DFT results

PBEsol run on CoRh₂W (Ama2), neutral W-on-Co antisite defect, supercell size: 32 atoms finished: mean radial displacement of the defect's first coordination shell (positive outward) = 0.038 Å, greatest distance moved by any host atom = 0.056 Å
r2SCAN run on Pt₂Hf₂Sc (P4/mbm), neutral Hf-on-Sc antisite defect, supercell size: 30 atoms finished: mean radial displacement of the defect's first coordination shell (positive outward) = -0.027 Å, greatest distance moved by any host atom = 0.047 Å
r2SCAN run on CuBa₂O₂F (R3̄m), neutral vacant O site, supercell size: 42 atoms finished: mean radial displacement of the defect's first coordination shell (positive outward) = -0.116 Å, greatest distance moved by any host atom = 0.171 Å
r2SCAN run on Cu₂Rh₄B₃ (Amm2), neutral vacant Rh site (site 2 of 4), supercell size: 36 atoms finished: mean radial displacement of the defect's first coordination shell (positive outward) = 0.000 Å, greatest distance moved by any host atom = 0.100 Å
r2SCAN run on Pt₅Rh₆Ta (Cmmm), neutral vacant Pt site (site 2 of 3), supercell size: 36 atoms finished: mean radial displacement of the defect's first coordination shell (positive outward) = -0.050 Å, greatest distance moved by any host atom = 0.074 Å
r2SCAN run on BaPt2InSn (P-1), neutral Sn-on-In antisite, 30-atom cell finished: mean radial displacement of the defect's first coordination shell (positive outward) = -0.035 Å, greatest distance moved by any host atom = 0.043 Å
r2SCAN run on Ta₂ZrK₃O₉ (P3̄m1), neutral vacant O site (next to 2 Ta), supercell size: 30 atoms finished: mean radial displacement of the defect's first coordination shell (positive outward) = 0.255 Å, greatest distance moved by any host atom = 0.255 Å
HSE06 run on MgCd4Zn2Te7 (Imm2), neutral Mg-on-Zn antisite (site 1 of 2), 28-atom cell finished: mean radial displacement of the defect's first coordination shell (positive outward) = 0.096 Å, greatest distance moved by any host atom = 0.098 Å